Computed values

| Crystal | Symmetry | Functional | Calculated density [g cm⁻³] | Decomposition energy (negative if stable) [meV per atom] | E_coh [eV atom⁻¹] | DOS at EF [per eV per atom] | measured |
|---|---|---|---|---|---|---|---|
| lithium monosilicide (LiSi) | Fd-3m | r2SCAN | 1.95 | 343 | 2.99 | 0.35 | LiSi (I41/a): density 1.852 g/cm³ |